Computed values

According to LDA, PbSn (space group I-4m2, tetragonal) (at 2 GPa) has a density of states within about 0.2 eV of the Fermi level of 0.553 states/eV per atom and a mean Fermi velocity of 11.94 10⁵ m/s.